First-principles data

monoclinic Zr₆Rb₄CCl₁₈ (110) (C2/m, no. 12), outermost layer Rb, subsurface Cl and Cl by r²SCAN+rVV10 => surface energy 0.25 J/m²
FeNi (C2/m), (001) surface, ending in Fe over Ni by DFT (r2SCAN) => surface energy 2.46 J/m²